Simulation summary

[RPBE//r2SCAN+rVV10] clean Ge(111)-2×2 adatom surface, reaction SnH4(g) → SnH3* + H* (dissociative adsorption; SnH3 goes to the Ge rest atom and H to the Ge adatom) at an adatom and the nearest rest atom (bare Ge and bare Ge), A = 1.66 nm² per surface cell (remark: r2SCAN+rVV10 missed its lab check on barriers; a barrierless path may exist; a lower path may exist): energy barrier measured from the adsorbed state = 0.59 eV, transition-state energy relative to the separated reactants = 0.75 eV, barrier for the reverse reaction = 1.31 eV, ΔE‡_overall, largest rise from any state to a subsequent one = 0.75 eV
[RPBE//r2SCAN+rVV10] F/NH-terminated β-Si3N4(0001) (6.0 F/nm², 6.0 NH/nm²), etch step (*N)2(*NH)SiF + H2O(g) → (*N)(*NH)SiF(OH) + *NH (H2O breaking the Si-N back bond (to *N)), simulation cell of 1.50 nm² (remark: r2SCAN+rVV10 missed its lab check on barriers): activation energy E_a with respect to the adsorbed reactant state = 1.92 eV, transition-state energy relative to the separated reactants = 1.86 eV, reverse activation barrier = 0.33 eV